| formula | symmetry | case | functional | remark | result |
|---|---|---|---|---|---|
| GaAuAgTi | P4/nmm | - | PBEsol+SOC | - | density of states within about 0.4 eV of the Fermi energy 0.684 states/eV per atom; maximum spin magnetic moment on a single atom 0.681 Bohr magnetons; largest single-atom μ_orb (magnitude) 0.007 Bohr magnetons |
| Ga₂CoMn | I4/mmm | cadmium substitutional on gallium (Cd(Ga)), 1 in every 16 substituted | r2SCAN meta-GGA | doubtful: it relaxed to a cell whose proportions differ from the given one's by over 8% | density of states within about 0.4 eV of the Fermi energy 0.422 states/eV per atom; net spin magnetisation per cell 0.002 Bohr magnetons; maximum spin magnetic moment on a single atom 3.616 Bohr magnetons |
| La8As5P | I-4 | - | TM | - | density of states within about 0.4 eV of the Fermi energy 0.850 states/eV per atom |
| VTa₂HfC₃ | R3m | neutral hafnium on the vanadium site (Hf(V)), relative to the pure elements, supercell of 28 atoms | DFT-LDA | doubtful: it includes the strain energy of another functional's geometry | formation energy -0.97 eV |